formula, space group, functional, remark, E_f [eV per atom], measured
monoclinic In4Al2NAs5, Pm, PBEsol+D3(BJ), doubtful: it includes the strain energy of another functional's geometry, -0.11, -
tetragonal ordered AuBr0.5I0.5, P42cm, HSE06+D3(BJ), doubtful: it relaxed to a cell whose proportions differ from the given one's by over 8%, -0.21, -
In6N2AsPSb2, Cm, PBEsol, -, 0.16, -
monoclinic ordered TaGe0.75Sn0.25, Pm, r²SCAN+SOC, -, 0.19, -
orthorhombic Zr2Nb2CoIrSi4, C222, MACE-MPA-0 (machine-learned potential), -, -0.58, -
monoclinic Cs2KNa3F6, C2, r²SCAN, -, -2.87, -
cubic TaNi3, Pm-3m, LAK, -, -0.07, -
orthorhombic C3Ge3Si2, Pmm2, r²SCAN, -, 0.36, -
trigonal VTaNbC3, P-3m1, MS-B86bl, -, -0.51, -
cubic CaLaAg2, Fm-3m, PET-OMAD-S (machine-learned potential), -, -0.29, -
tetragonal LaAuAl5, P4/mmm, PBEsol, -, -0.34, -
monoclinic Na2SrI4, C2/m, SCAN, doubtful: it includes the strain energy of another functional's geometry, -1.77, -
hexagonal YTlSe2, P63/mmc, PBEsol, -, -1.37, -
Sr2FeAgO6, R-3, WC, -, -1.73, -
orthorhombic Sc5GaN6, Pmmm, vdW-DF3-opt1, -, -1.88, -
MgTl2Se4, R-3m, r²SCAN, doubtful: it includes the strain energy of another functional's geometry, -0.59, -
tetragonal MgPd5Al4, P4/mmm, r²SCAN+rVV10, -, -0.87, -
hexagonal Ti6SiSn2, P-62m, PBEsol, -, -0.53, -
tetragonal YAg5Sb, P4/mmm, optB88-vdW, doubtful: it includes the strain energy of another functional's geometry, 0.05, -
hexagonal trinickel silicide, P63/mmc, r²SCAN-L, -, -0.36, "Ni3Si (β', cubic, Pm-3m): formation enthalpy -35.5 kcal/mol"
trigonal In6P4AsSb, P3m1, HSE06, -, -0.28, -
monoclinic AlSn2GeC3N, Pm, PET-OMat-S (machine-learned potential), -, 0.25, -
orthorhombic RbKCsTiOF5, Imm2, optB86b-vdW, doubtful: it includes the strain energy of another functional's geometry, -3.10, -
tetragonal TaRhAuMn, I-4m2, HSE06, -, -0.33, -